DFT results

We ran HISS on the F_O–H_i complex in monoclinic hafnia (at the O site with 3 Hf neighbors (average distance 2.08 Å), spin moment 1 μB in the -1 charge state and 0 μB in the -2 charge state, with the -2 charge state in a metastable structure) (remark: one charge is never the lowest (negative U); this method missed its lab check) and found that its ε(1−/2−) − Ev is 6.53 eV and its Ec − ε(1−/2−) is 0.05 eV.